Computed values

PET-MAD-S 1.6 (machine-learned potential) gives trigonal ordered Sc₀.₅In₀.₅N in #156 a formation energy of -1.02 eV atom⁻¹.